First-principles data

| formula | system | theory | remark | result |
|---|---|---|---|---|
| clean copper (111) surface | reaction [C2H3O2]* + Ru(chd)(CO)3 → [C2H3O2]Ru(chd)(CO)2* + CO (Ru(chd)(CO)3 = tricarbonyl(1,3-cyclohexadiene)ruthenium) at a full inhibitor layer of acetic acid (bound by AcOH → C2H3O2* + ½ H2; 6.7 per nm²), less one molecule per cell,, slab cell with a surface area of 1.48 nm² | r²SCAN+rVV10 | not checked against measurements; an unconfirmed saddle | TS energy relative to separated reactants 1.42 eV; activation barrier relative to the adsorbed state 2.10 eV |
| a-HfO$_2$ (F coverage: 6.7 nm⁻²) | reaction MoO2Cl2 → MoO2Cl* + Cl* at a full inhibitor layer of (dimethylamino)trimethylsilane (bound by SiMe3(NMe2) + F* → C2H6N* + SiC3H9F; 2.5 per nm²), slab cell with a surface area of 1.19 nm² | rev-vdW-DF2//r²SCAN+rVV10 | not checked against measurements; from a constrained structure, not a true saddle; one patch of a glass that a learned potential made; the slab has a lower form | TS energy relative to separated reactants -0.49 eV; activation barrier relative to the adsorbed state 0.51 eV; E$_{TS}$(inhibited) − E$_{TS}$(uninhibited), each at its best site 0.05 eV |
| amorphous SiO$_2$ with 4.1×10¹⁴ OH/cm² | reaction O-H* + Ru(tmm)(CO)3 → O-Ru(CO)3(tmm·H)* (Ru(tmm)(CO)3 = tricarbonyl(trimethylenemethane)ruthenium) at a full inhibitor layer of phenol (bound by phenol + OH* → C6H5O* + H2O; 4.1 per nm²), less one molecule per cell,, slab cell with a surface area of 1.45 nm² | r²SCAN+rVV10 | not checked against measurements; from a constrained structure, not a true saddle; one patch of a glass that a learned potential made; the slab has a lower form | TS energy relative to separated reactants 1.17 eV; activation barrier relative to the adsorbed state 1.80 eV; E$_{TS}$(inhibited) − E$_{TS}$(uninhibited), each at its best site 1.00 eV |
| clean tungsten (110) surface | reaction [C4H9S]* + ZrCl4 → Cl* + [C4H9S]ZrCl3* at a full inhibitor layer of butanethiol (bound by BuSH → C4H9S* + ½ H2; 6.1 per nm²), less one molecule per cell,, slab cell with a surface area of 1.48 nm² | rev-vdW-DF2//r²SCAN+rVV10 | not checked against measurements; the reference layer relaxed to a lower form; the top may be a constrained point on the way into the layer | TS energy relative to separated reactants 0.64 eV |